DFT results

crystal, case, method, remark, ⁶⁷Zn C_Q [MHz], EFG asymmetry parameter η
amorphous InGaZnO4 of low density (4.75 g/cm³), "Zn atom (bonded to 4 O; 3.54 Å from the defect) at an O vacancy (charge 0; the missing O was bonded to 1 In and 2 Ga; nearest metals Ga at 1.5 Å, In at 1.9 Å, Ga at 2.7 Å, Zn at 3.2 Å and Zn at 3.3 Å)", r2SCAN, such values missed their lab check; a learned potential made the glass, 46.0, 0.49